Calculations on a Ti atom (in C8H25N4Ti; bonded to 4 N, and to O of the surface) of reacted Ti(NMe2)4 (turned into C8H25N4Ti (with H from the slab, on O)) on hydroxylated anatase TiO2(001), with 4.7 terminal OH per nm² (coverage 0.78 per nm²) with r2SCAN on r2SCAN+rVV10 geometries (remark: the real surface's full reconstruction is left out; other products may be lower) yield a Bader charge of Ti (ground state) of 2.07 e, a Bader charge of Ti (with the core hole, counting its charge) of 1.80 e and an adsorbate's gain of Bader electrons with the core hole (which overstates the charge transfer) of 0.18.